DFT results

Crystal	Case	Method	Remark	Result
fcc Cu Σ11 (332)[1-10] symmetric tilt grain boundary containing Cl solute	substituting on the most open Cu site, one solute atom per 1.20 nm²	DFT-r2SCAN	this method missed its lab check	impurity segregation energy with respect to the substitutional position in bulk Cu (negative = attractive) -0.96 eV
inward diffusion of H at the Al/Ni-terminated NiAl(110) surface	the most weakly bound atom of an adsorbed layer of 10.0 H atoms/nm² (7 per cell), with the others left on the surface, from its most stable site on the surface to that up to 2.15 Å deep, no tunneling	RPBE + harmonic transition-state theory on rescaled rev-vdW-DF2 geometries and vibrations	not checked against measurements	log₁₀ k (T = 200 °C, k in s⁻¹) 1.7; log₁₀ k (T = 300 °C, k in s⁻¹) 3.7; log₁₀ k (T = 400 °C, k in s⁻¹) 5.1
electron-induced heterolytic cleavage PtOBr₂ → PtBr₂⁺ + O⁻ in the gas phase	-	CCSD(T)//ωB97X-D3(BJ)	not checked against measurements; a ground state's spin is unsure	thermodynamic threshold (T = 0 K) 11.18 eV
Sn adatom on free-standing 1L 1H-WSe₂ with one V_W point defect	-	HSE06+rVV10 on r2SCAN+rVV10 geometries	not checked against measurements; assumes that the spin changes freely; leaving the opening costs more	penetration barrier through the sheet from the most stable site 2.39 eV
atomic Al on the Al-terminated Al₃Ta(110) surface	1.4 nm² cell	rev-vdW-DF2	lies above a mixture of thinner and denser layers in rev-vdW-DF2	adsorbate Bader charge, averaged over the adlayer, at 15.1 adsorbates/nm² 0.03 e
amorphous InGaZnO₄ cooled from the melt at 270 K/ps	In atom (bonded to 5 O; 3.52 Å from the defect) at an O vacancy holding one H (charge -1; as H on metal; the missing O was bonded to 2 In and 2 Zn; nearest metals Zn at 1.9 Å, In at 2.0 Å, In at 2.5 Å, Zn at 2.8 Å and In at 3.5 Å)	HSE06 on r2SCAN geometries	such values missed their lab check, which had only other elements; a learned potential made the glass; metals trap two of the electrons, and in HSE06 such forms are almost never as stable as charge +1; includes a lasting rearrangement of the glass	¹¹⁵In NQCC (C_Q) 207 MHz
pair of neutral Fe and Cu atoms in vacuum	lowest electronic state found, classical scattering by the repulsive part of the potential, by centre-of-mass energy	scalar-relativistic MP2	not checked against measurements; less sure, as one determinant describes the pair poorly	momentum transfer cross-section σ_mt at a collision energy of 100 eV 3.24 Å²; momentum transfer cross-section σ_mt at a collision energy of 300 eV 2.00 Å²; momentum transfer cross-section σ_mt at a collision energy of 1000 eV 1.07 Å²; momentum transfer cross-section σ_mt at a collision energy of 3000 eV 0.567 Å²
substrate-free film of 6 cation layers cut parallel to (10-10) from a wurtzite-type ZnO crystal (P63mc)	2×1 cell, with 1 × (3 O replaced by 2 N) on each face per 34 Å² cell	r2SCAN+rVV10	not checked against measurements	relative change in interlayer spacing from the bulk value for cation layers 1 and 2 (layer 1 at the surface, mean of the two faces) -6.0 %; relative change in interlayer spacing from the bulk value for cation layers 2 and 3 (layer 1 at the surface, mean of the two faces) 0.8 %; relative change in interlayer spacing from the bulk value for cation layers 3 and 4 (layer 1 at the surface, mean of the two faces) 0.2 %
overall reaction MoF₆(g) + (3/2) CH₃OH(g) = Mo(s) + (3/2) CO(g) + 6 HF(g)	-	r2SCAN+rVV10//rev-vdW-DF2	this method missed its lab check, putting depositions too far uphill	reaction energy (electronic) 4.23 eV; free energy change of the reaction at 200 °C, 1 bar of each gas 0.59 eV; free energy change of the reaction at 300 °C, 1 bar of each gas -0.11 eV; free energy change of the reaction at 400 °C, 1 bar of each gas -0.80 eV
amorphous In-Ga-Zn oxide (In:Ga:Zn = 3:1:1)	In atom (bonded to 5 O; 2.97 Å from the defect) at interstitial H (charge +1; as a hydroxyl; nearest metals Zn at 2.5 Å, In at 2.7 Å, Zn at 2.7 Å, In at 2.8 Å and Zn at 2.8 Å)	DFT-r2SCAN	not checked against measurements; a learned potential made the glass; without the cell's charged background, about 0.2 eV higher per unit of positive charge; with the core hole its sign may differ	In 1s XPS binding energy shift (initial-state approximation) referenced to the mean of all In sites in the defect-free film 0.34 eV; defect-induced initial-state shift in the In 1s binding energy of the same atom 0.26 eV
amorphous In-Ga-Zn oxide (In:Ga:Zn = 5:1:3)	hydroxyl's H at interstitial H (charge +1)	LAK on r2SCAN geometries	such values missed their lab check, which had only other elements; a learned potential made the glass; some sites aren't minima in HSE06; some sites include a lasting rearrangement of the glass	absolute ²H quadrupole coupling constant C_Q, averaged over 16 sites 0.226 MHz; min abs(C_Q) for ²H over 16 sites 0.178 MHz; ²H nuclear quadrupole coupling constant C_Q (absolute value, maximum over 16 sites) 0.302 MHz; 1σ spread in the magnitude of C_Q(²H) across 16 sites 0.049 MHz; absolute ²H quadrupole coupling constant C_Q, averaged over the 6 sites where the attached O is coordinated by 2 In and 1 Zn 0.245 MHz; size of the quadrupole coupling C_Q of ²H (mean over the 5 sites where its O is bonded to 3 In) 0.218 MHz
a free-standing (112) film of 8 cation layers cut from tetragonal (P42/nmc) Hf0.5Zr0.5O2	indexed on a 3.6 × 3.6 × 5.2 Å cell, Hf and Zr in alternate planes, with 3 HCl taken up on each face per 37 Å² cell	one-shot HSE06 on r2SCAN+rVV10 orbitals and geometries	not checked against measurements; it may have no barrier to the lower form; only metastable	surface energy per unit area (mean of both faces, relative to the crystal and free HCl at 0 K) -0.12 J/m^2; energy with respect to the bulk monoclinic (P21/c) phase and isolated HCl at 0 K 90.9 meV per cation